Task: estimate the r2SCAN result for the (100) facet of ordered InP0.5As0.5 [Pmn2_1, orthorhombic] (film thickness 8.5 Å).
Answer: computed direct band gap 1.382 eV

Q: What does HSE06 give for CuGeAsS [R3m, rhombohedral] (remark: doubtful)?
A: The computed direct band gap is 0.381 eV.